First-principles data

When RuIr3O8 in No. 71 is calculated with r²SCAN, the bulk modulus B_0 is 289 GPa. When In5P3Te3 in Pmm2 is calculated with HSE06, the enthalpy of formation is -0.36 eV/atom. We ran r2SCAN+rVV10 on TaCoB in No. 59 and found that its enthalpy of formation is -0.62 eV/atom. We ran r²SCAN on Sc5Hf5Ge6 in No. 38 and found that its magnetization M is 0.00 μB per atom. When Ag8Hg3Ge4RuTe8S8 in No. 5 is calculated with r2SCAN+rVV10, the shear modulus is 14 GPa and the Young's modulus E is 37 GPa. We ran r²SCAN on Sc3N2 in C2/m and found that its enthalpy of formation is -1.72 eV/atom. We ran r²SCAN on KCu2NbS4 in No. 40 and found that its energy separation to the next conduction band at the CBM is 0.35 eV, its minimum energy spacing between the highest and second-highest valence bands near the band edge is 0.00 eV, its minimum eigenvalue of the hole effective-mass tensor is 0.74 m_0, its highest hole effective mass in any crystal direction is 5.96 m_0, its splitting between the spin-up and spin-down valence band maxima is 0.00 eV and its splitting between the top two valence bands at the VBM is 0.57 eV. We ran r²SCAN on a neutral nitrogen-site vacancy (V_N) in Zr2AlN MAX phase and found that its change in total supercell magnetisation on introducing a vacancy is 0.00 Bohr magnetons.